## AgAu2Al (P6_3/mmc)
HISS+SOC results
calculated band gap: 0.00 eV